r2SCAN+U run on CaMnSnO₄ (211) (Imma) finished: E_surf = 1.07 J/m2
r²SCAN run on Sc₃MoN₄ (P1̄), temperature: 300 finished: four-phonon (4ph) share of scattering among the phonons responsible for heat transport at 300 K from the Peierls–Boltzmann equation in r2SCAN = 1.8 %, phonon mean free path at 50% cumulative lattice thermal conductivity at 300 K (BTE, r2SCAN) = 103.3 nm, r2SCAN gain in phonon thermal conductivity at 300 K with all elements monoisotopic = 2.2 %
r²SCAN run on Th2C2As (C2/m) finished: theoretical Eg = 0.00 eV
Boltzmann equation in the hybrid HSE06 run on MgZn₂S₃ (Cmc2₁) finished: off-diagonal share of the lattice thermal conductivity at 300 K in an HSE06 BTE calculation = 0.93 %, lattice thermal conductivity anisotropy ratio κ_max/κ_min at 300 K (BTE, HSE06) = 1.15, κL along the lowest-κL direction (HSE06, 300 K) = 14.4 W/mK, average phonon linewidth-to-frequency ratio at 300 K from the Boltzmann transport equation with HSE06 = 1.28 %, mean phonon thermal conductivity at 300 K from Boltzmann transport with the HSE06 hybrid functional = 15.43 W/mK
r2SCAN+rVV10 run on CaBi₃O₇ (Pnma) finished: magnetic moment per atom = 0.00 Bohr magnetons per atom
r2SCAN+rVV10, calibrated run on Li₂Sn₂S₃ (C2/m) finished: ¹¹⁹Sn isomer shift = 3.50 mm/s
Boltzmann equation in r2SCAN run on Zn3Al2S6 (R3) finished: relative coherence contribution to the lattice thermal conductivity at 300 K (BTE, r2SCAN) = 1.10 %, ratio of maximum to minimum directional lattice thermal conductivity at 300 K from the Boltzmann transport equation with the r2SCAN functional = 1.08, minimum over directions of the lattice thermal conductivity κl at 300 K from r2SCAN Boltzmann transport = 10.70 W/mK, average phonon broadening relative to mode frequency at 300 K from the BTE with the r2SCAN functional = 1.22 %, directionally averaged lattice thermal conductivity κL at 300 K from the r2SCAN phonon BTE = 11.27 W/mK, r2SCAN orientationally averaged lattice thermal conductivity κ_lat for 20 nm grains at 300 K = 2.05 W/mK
r2SCAN+U run on Lu₃CuO₆ (012) (P1̄) finished: E_surf = 1.25 J/m2
r2SCAN+rVV10 run on MgSbF₅ (C2/c) finished: atomic volume = 13.9 A^3/atom
r2SCAN+rVV10 run on skutterudite Sn₃Ir₂Te₃ finished: atomic volume = 25.7 A^3/atom
Boltzmann equation in the hybrid HSE06, with S's mass set to 79 run on stannite-type CuZn₂InS₄, temperature: 300, mass of: S, mass: 79.0 finished: direction-averaged lattice thermal conductivity κ_lat at 300 K from the HSE06 phonon BTE with one element's atomic mass altered = 9.06 W/mK, maximum directional κ_lat at T = 300 K from the phonon BTE with HSE06 force constants and an artificial mass for one element = 9.09 W/mK, smallest eigenvalue of κ_lat (HSE06, phonon BTE, T = 300 K, one element's mass altered) = 9.01 W/mK, κL,max/κL,min at 300 K (HSE06 phonon BTE, mass of one element altered) = 1.01, directionally averaged lattice thermal conductivity of the isotopically pure crystal at 300 K from the Boltzmann transport equation using HSE06, with an altered atomic mass for one element = 9.14 W/mK, mean relative phonon linewidth at 300 K (BTE, HSE06, one element's mass changed) = 1.55 %
HSE06+D3 run on (CH₃NH₃)₂CdBr₄ (Cmce) finished: atomic volume = 14.2 A^3/atom
r²SCAN run on Sc4Hf3O12 (P-1), (2-10) surface finished: E_surf = 1.21 J/m2
r²SCAN run on NiZn₄ (211) (I4/m), no spin finished: work function φ = 4.19 eV
vdW-DF-cx run on ZrGeTe₄ (Cmc2₁) finished: magnetic moment per atom = 0.00 Bohr magnetons per atom
r²SCAN run on ScMg₂Rh₃ (P3̄m1) finished: formation energy = -0.73 eV/atom
r²SCAN run on Cu₃VSe₄ (P4̄3m) finished: magnetic moment per atom = 0.00 Bohr magnetons per atom
r²SCAN run on Ta₅Ga₃ (110) (I4/mcm) finished: work function φ = 4.39 eV
r2SCAN, from the optical spectrum run on LaFeAl₄ (Pmma) finished: Drude plasma energy ħω_p = 1.86 eV
r²SCAN run on Ag₂In₂SeS₃ (001) (C2) finished: E_surf = 0.40 J/m2
r²SCAN run on Rb4TiO4 (P-1) finished: bulk modulus B0 = 35 GPa
r²SCAN run on rubicline (RbAlSi₃O₈) finished: theoretical density = 2.87 g/cm^3, energy above the convex hull of competing phases = -10 meV/atom, E_coh = 6.21 eV/atom; vs measured: RbAlSi3O8 (Rb-feldspar, C2/m): density 2.93 g/cm³ (from X-ray cell)
r2SCAN+rVV10 with independent particles and HSE06's gap, where absorption reaches 1 per μm run on beta-TaON (P21/c) (remark: by direct transitions alone, 0.32 eV above the indirect gap) finished: photon energy at α = 1 × 10⁴ cm⁻¹ = 3.45 eV
r2SCAN+rVV10 run on KLiS (P6₃/mmc) finished: formation energy = -1.39 eV/atom